strained H:Si(001)-2×1 (ε_∥ = −3.0%), neutral S atom on Si's site, 2.22 nm² cell / r2SCAN+rVV10 (remark: this method missed its lab check; a carrier lies partly on the slab's underside; includes a rearrangement of the surface; the dopant has lost some of that site's bonds) / segregation energy from the ninth atomic layer to the fourth atomic layer (between the dimer rows), negative if favorable -0.09 eV